r2SCAN run on CoGeS (No. 4) finished: elastic constant (C46) = -23.1 GPa
r2SCAN run on KBS4O14 (No. 9) finished: elastic constant (C46) = 0.5 GPa